According to DFT-r2SCAN, a Zn atom (bonded to 5 O; 3.91 Å from the defect) at an O vacancy holding two H (charge +2; as one H on metal and a hydroxyl; the missing O was bonded to 1 Ga and 3 Zn; nearest metals Ga at 1.7 Å, Zn at 2.3 Å, Zn at 2.8 Å, Zn at 3.0 Å and Zn at 3.4 Å) in amorphous oxide of Ga and Zn in the atomic ratio 1:2 (remark: such values missed their lab check; a learned potential made the glass) has a ⁶⁷Zn quadrupolar coupling constant C_Q of -23.1 MHz and an EFG tensor asymmetry of 0.36.

At the DFT-r2SCAN level, Tc_{Ti} in rutile TiO2 (overall spin moment 3 μB when the defect charge is 0, 2 μB when it is -1) (remark: one charge would lose its carrier to a band; depends on the cell's size; from an extrapolated curve; such values missed their lab check) shows a Franck–Condon relaxation energy in charge state -1 after a vertical transition from charge state 0 of 0.62 eV and a Huang–Rhys factor in charge state -1, starting from the geometry of charge state 0 of 17.

According to r2SCAN-D4//ωB97X-D3(BJ), the gas-phase ion-pair formation e⁻ + MnCp(CO)2(PF3) → MnCp(CO)2⁺ + PF3⁻ + e⁻ (remark: not checked against measurements; the double hybrid and the other functionals disagree; a ground state's spin is unsure) has an E_th (thermochemical, 0 K) of 9.57 eV.

According to PBEsol + non-self-consistent spin-orbit coupling on rescaled r2SCAN geometries, a free-standing (111) slab, 0.71 nm thick, of Au (Fm-3m) (thickness: 3 atomic layers, top-side adsorbate: ordered Cl at 6.8 atoms/nm², temperature: 300 K, transport direction: [10-1]) (remark: not checked against measurements; the adsorbed atoms are so close that they probably repel and overlap) has a ballistic conductance per unit width for a Fermi level shift of -0.2 eV of 5.72 G₀/nm, a ballistic conductance per unit width for a Fermi level shift of -0.1 eV of 6.26 G₀/nm, a ballistic conductance per unit width for a Fermi level shift of +0.1 eV of 5.62 G₀/nm and a ballistic conductance per unit width for a Fermi level shift of +0.2 eV of 5.79 G₀/nm.

At the r2SCAN+rVV10 with HSE06 band edges + a hydrogenic model with r2SCAN's band mass level, Te_{As} in In3AlAs4 (P-43m) (ordered alloy, under the most favorable growth conditions for the defect, Δμ_Te = -0.35 eV and Δμ_As = -0.2 eV relative to the elemental phases) (remark: not checked against measurements) shows an E_f(q = 0, E_F = E_VBM) of 0.54 eV.

According to binary-encounter-Bethe (BEB) theory on G0W0 levels//ωB97X-D3(BJ), gaseous BMe2Et (name: ethyldimethylborane) (remark: not checked against measurements) has a peak position of the electron-impact ionization cross section of 71 eV.

At the DFT-r2SCAN level, Si on C's site next to interstitial H in 4H-SiC (P63mc) (on the quasi-cubic site of C, net spin 0 μB at charge +1 and 1 μB at charge 0, in a metastable form at charge 0) (remark: one charge is never the lowest (negative U); from an extrapolated curve; such barriers missed their lab check, and real ones can be far lower) shows a height of the crossing point above the initial-state minimum in the configuration coordinate diagram, electron capture at q = +1 of 0.06 eV.

At the DFT-PBEsol level, diffusion of the interstitial C along the Σ11 (113)[1-10] symmetric tilt grain boundary in fluorite CoSi2 (remark: not checked against measurements) shows an E_m along [1-10] of 1.15 eV and an E_m along [33-2] of 2.28 eV.

According to DFT-r2SCAN, the Sc_{Hf}-Ta_{Hf} associate in monoclinic HfO2 (in the q = 0 charge state) has a Bader charge on a single Hf atom at 4.4 Å from the defect centre of 2.65 e.

According to r2SCAN+rVV10, a free-standing (-111) slab of monoclinic (P21/c) ZrO2 with 6 cation layers (with 2 H2O taken up on each face, doped with 2 N for O and 1 O vacancy per 44 Å² cell, dopants in the outermost cation layer) (remark: not checked against measurements) has a nitrogen doping energy ΔE for film + NH3 → doped film + H2O of 1.182 eV per N.

According to DFT-r2SCAN, Y on La's site next to a vacancy of O in hexagonal La2O3 (P-3m1) (charge +2, on the O site with 4 La at 2.37 to 2.45 Å) has an average Bader charge of 3 O atoms 2.0 Å from the defect center of -1.40 e, an average Bader charge of 3 La atoms 3.2 Å from the defect center of 2.06 e, an average Bader charge of 3 O atoms 3.3 Å from the defect center of -1.44 e, an average Bader charge of 3 O atoms 3.9 Å from the defect center of -1.43 e, an average Bader charge of 4 La atoms 4.0 Å from the defect center of 2.10 e and an average Bader charge of 2 La atoms 4.7 Å from the defect center of 2.10 e.

According to RPBE//r2SCAN+rVV10, the removal of one surface atom as SiF4(g) on free-OH-terminated a-SiO2 with 5.5 HF/nm² adsorbed (rearranged structure) (simulation cell with a 1.45 nm² cross-section parallel to the surface) (remark: not checked against measurements; a rebuilt layer, which a real surface needn't reach; an upper bound; one patch of a glass that a learned potential made) has a ΔE_rem (minimum over sites found, any ligands supplied by the surface) of 0.51 eV.

At the DFT-r2SCAN level, an O atom (bonded to 2 Ga and 1 Zn; 3.02 Å from the defect) at an O vacancy holding one H (charge +1; as H on metal; the missing O was bonded to 1 Ga and 2 Zn; nearest metals Ga at 1.7 Å, Zn at 1.9 Å, Zn at 2.1 Å, Ga at 3.2 Å and Zn at 3.2 Å) in amorphous Ga-Zn oxide (Ga:Zn = 1:5) (remark: such values missed their lab check; a learned potential made the glass) shows a ¹⁷O NMR quadrupolar coupling parameter C_Q of 4.42 MHz and an EFG tensor asymmetry of 0.84.

At the dielectric-dependent range-separated hybrid r2SCAN level, CH on Se's site in free-standing monolayer 1T-ZrSe2 (remark: such values missed their lab check) shows an E(1+/1-) - E_VBM of 0.47 eV, an E_CBM - E(1+/1-) of 1.35 eV and an absolute (+1/-1) transition level (vacuum level = 0) of -6.03 eV.

At the DFT-r2SCAN level, an O atom (bonded to 1 In, 1 Ga and 2 Zn; 3.82 Å from the defect) at interstitial H (charge -1; as a hydroxyl; nearest metals Ga at 2.5 Å, In at 2.7 Å, In at 2.9 Å, In at 2.9 Å and In at 3.0 Å) in amorphous In-Ga-Zn oxide (In:Ga:Zn = 3:2:1) (remark: not checked against measurements; a learned potential made the glass; it may ionize in a larger cell; metals trap two of the electrons, and in HSE06 such forms are almost never as stable as charge +1; includes a lasting rearrangement of the glass; without the cell's charged background, about 0.2 eV higher per unit of positive charge; with the core hole its sign may differ) shows an O 1s BE shift (initial state only) vs. mean O BE of the defect-free film of 0.06 eV and a defect-induced initial-state shift in the O 1s binding energy of the same atom of -0.15 eV.

According to G0W0@ωB97X-D3(BJ)//ωB97X-D3(BJ), gaseous Si(O)H2 (name: dihydridooxosilicon) (remark: not checked against measurements) has a binding energy of occupied level 6 counted down from the HOMO, degenerate levels counted once of 28.8 eV.